Computed values

Within DFT-PBE, RbScO2 in P63/mmc is found to have a crystallographic density D_x of 4.50 g/cm3, a formation energy ΔE_cp relative to the most competing phases of -7 meV per atom and a cohesion energy of 5.43 eV/atom.

K4CdAs2 in R-3m was studied in DFT-PBE, where its crystallographic density D_x equals 2.51 g/cm3, its formation energy ΔE_cp relative to the most competing phases equals -60 meV per atom and its cohesion energy equals 1.89 eV/atom.

Th2Ru3Ir3B4 in P6/mmm was studied in DFT-r2SCAN, where its crystallographic density D_x equals 14.07 g/cm3, its formation energy ΔE_cp relative to the most competing phases equals 26 meV per atom, its cohesion energy equals 7.09 eV/atom and its DOS at E_F equals 0.28 per eV per atom.

TlHgCl3 in Pnma was studied in r2SCAN+rVV10, where its crystallographic density D_x equals 6.11 g/cm3, its formation energy ΔE_cp relative to the most competing phases equals 25 meV per atom and its cohesion energy equals 2.40 eV/atom.

Heusler ErPd2Pb was studied in DFT-r2SCAN, where its crystallographic density D_x equals 12.42 g/cm3, its formation energy ΔE_cp relative to the most competing phases equals 18 meV per atom and its DOS at E_F equals 0.44 per eV per atom.

Within DFT-r2SCAN, Cs2FeGaS4 in C2/m is found to have a crystallographic density D_x of 3.49 g/cm3, a formation energy ΔE_cp relative to the most competing phases of 34 meV per atom and a cohesion energy of 3.73 eV/atom.

Within r2SCAN+rVV10, Ag2ZnSnS4 in I-42m is found to have a crystallographic density D_x of 4.86 g/cm3, a formation energy ΔE_cp relative to the most competing phases of 27 meV per atom and a cohesion energy of 3.44 eV/atom. In experiments on Ag2ZnSnS4 (pirquitasite, I-4), the density is 4.822 g/cm³ (calculated from X-ray cell, X-ray diffraction).

Hf3Ge2B4 in P-6m2 (without spin polarization) was studied in DFT-PBE, where its crystallographic density D_x equals 10.18 g/cm3, its cohesion energy equals 6.48 eV/atom and its DOS at E_F equals 0.13 per eV per atom.

Within DFT-r2SCAN, TaMn in Pm-3m is found to have a crystallographic density D_x of 13.87 g/cm3, a formation energy ΔE_cp relative to the most competing phases of -63 meV per atom, a cohesion energy of 5.72 eV/atom and a DOS at E_F of 0.22 per eV per atom.

Hf2SnO6 in P21/c was studied in DFT-r2SCAN, where its crystallographic density D_x equals 9.04 g/cm3 and its cohesion energy equals 6.77 eV/atom.

Within r2SCAN+U, Sr4CoO5 in P21/m is found to have a crystallographic density D_x of 5.04 g/cm3.

K2OsF6 in P-3m1 was studied in r2SCAN+rVV10, where its crystallographic density D_x equals 4.95 g/cm3, its formation energy ΔE_cp relative to the most competing phases equals -29 meV per atom and its cohesion energy equals 4.30 eV/atom.

ZnNiCo3O8 in R-3m was studied in r2SCAN+U, where its crystallographic density D_x equals 5.32 g/cm3, its formation energy ΔE_cp relative to the most competing phases equals 153 meV per atom and its DOS at E_F equals 0.12 per eV per atom.

Tl3CdSbO5 in P1 was studied in r2SCAN+rVV10, where its crystallographic density D_x equals 8.17 g/cm3, its formation energy ΔE_cp relative to the most competing phases equals 47 meV per atom and its cohesion energy equals 3.72 eV/atom.

ZrNbF6 in Fm-3m was studied in DFT-PBE, where its crystallographic density D_x equals 3.30 g/cm3, its formation energy ΔE_cp relative to the most competing phases equals 205 meV per atom and its cohesion energy equals 5.59 eV/atom.

W in Pm-3n was studied in DFT-r2SCAN, where its crystallographic density D_x equals 18.87 g/cm3, its formation energy ΔE_cp relative to the most competing phases equals 113 meV per atom and its DOS at E_F equals 0.30 per eV per atom. Experiment gives W (Pm-3n) a density of 19.1 g/cm³ (β (A15, Cr3Si type), pycnometric).

Within DFT-r2SCAN, Y2Mn3Ru in P63/mmc is found to have a crystallographic density D_x of 6.53 g/cm3, a cohesion energy of 4.23 eV/atom and a DOS at E_F of 0.85 per eV per atom.

Within DFT-r2SCAN, KPtAs in P21/c (without spin polarization) is found to have a crystallographic density D_x of 6.58 g/cm3, a cohesion energy of 3.78 eV/atom and a DOS at E_F of 0.22 per eV per atom.

Within r2SCAN+rVV10, LiCuO2 in C2/m is found to have a crystallographic density D_x of 4.66 g/cm3, a formation energy ΔE_cp relative to the most competing phases of 30 meV per atom and a cohesion energy of 4.15 eV/atom.

Within DFT-r2SCAN, RuIrO4 in I41md is found to have a crystallographic density D_x of 9.38 g/cm3, a formation energy ΔE_cp relative to the most competing phases of -7 meV per atom, a cohesion energy of 5.21 eV/atom and a DOS at E_F of 0.23 per eV per atom.

Within DFT-r2SCAN, cesium trivanadate in P-3m1 is found to have a crystallographic density D_x of 3.29 g/cm3, a formation energy ΔE_cp relative to the most competing phases of 55 meV per atom and a cohesion energy of 5.60 eV/atom.

BaBi2F8 in P1 was studied in DFT-PBE, where its crystallographic density D_x equals 6.58 g/cm3 and its cohesion energy equals 4.28 eV/atom.

europium(II) metaborate in C2/c was studied in DFT-r2SCAN, where its crystallographic density D_x equals 4.63 g/cm3, its formation energy ΔE_cp relative to the most competing phases equals 7 meV per atom and its cohesion energy equals 6.57 eV/atom. Experimentally, EuB2O4 (Pbcn) has a density of 4.61 g/cm³.

Within DFT-r2SCAN, Ti3Pt3Al2 in P63/mcm is found to have a crystallographic density D_x of 10.29 g/cm3, a formation energy ΔE_cp relative to the most competing phases of 31 meV per atom, a cohesion energy of 5.75 eV/atom and a DOS at E_F of 0.48 per eV per atom.

ilmenite TiSnO3 was studied in r2SCAN+rVV10, where its crystallographic density D_x equals 4.69 g/cm3, its formation energy ΔE_cp relative to the most competing phases equals 27 meV per atom and its cohesion energy equals 5.97 eV/atom.

Within DFT-r2SCAN, tetragonal copper manganese arsenide is found to have a crystallographic density D_x of 7.11 g/cm3, a formation energy ΔE_cp relative to the most competing phases of 131 meV per atom, a cohesion energy of 3.50 eV/atom and a DOS at E_F of 0.47 per eV per atom.

Fe3VO6 in C2/c was studied in r2SCAN+U, where its crystallographic density D_x equals 4.77 g/cm3 and its formation energy ΔE_cp relative to the most competing phases equals 42 meV per atom.

FeVSiO5 in C2/c was studied in PBE+U, where its crystallographic density D_x equals 3.86 g/cm3.

Ti2W3As4 in P42/m was studied in DFT-r2SCAN, where its crystallographic density D_x equals 10.11 g/cm3, its formation energy ΔE_cp relative to the most competing phases equals 35 meV per atom, its cohesion energy equals 5.44 eV/atom and its DOS at E_F equals 0.34 per eV per atom.

BaPdCl4 in Pbcn was studied in r2SCAN+rVV10, where its crystallographic density D_x equals 4.02 g/cm3, its formation energy ΔE_cp relative to the most competing phases equals 16 meV per atom and its cohesion energy equals 3.84 eV/atom.

Within DFT-r2SCAN, Sr4FeBe(CN)4 in C2/m is found to have a crystallographic density D_x of 3.67 g/cm3, a formation energy ΔE_cp relative to the most competing phases of 235 meV per atom, a cohesion energy of 5.12 eV/atom and a DOS at E_F of 0.28 per eV per atom.

Mo4PtB4 in P2221 was studied in DFT-PBE, where its crystallographic density D_x equals 10.40 g/cm3, its cohesion energy equals 6.64 eV/atom and its DOS at E_F equals 0.39 per eV per atom.